Calculated properties

Calculations on As-site Sb in luzonite-type Ga0.75Al0.25As (atomically ordered alloy) with DD-RSH-CAM yield a single stable charge state of the dopant of 0.00 e.

With DD-RSH-CAM, we obtain for Al-site Y in cubic ordered AlSb0.75As0.25 [P-43m] (atomically ordered alloy) a single stable charge state of the dopant of 0.00 e.

Calculations on Al-site Gd in cubic ordered AlSb0.125As0.875 [F-43m] (ordered-alloy host, Wyckoff position 16e, coordinated by 4 As atoms (mean bond length 2.48 Å)) with r2SCAN with HSE06 band edges yield a single stable charge state of the dopant of 0.00 e.

Calculations on Pb-site Sr in rock salt lead selenide [Fm-3m] with r2SCAN+rVV10 with HSE06 band edges (remark: this method missed its lab check) yield a single stable charge state of the dopant of 0.00 e.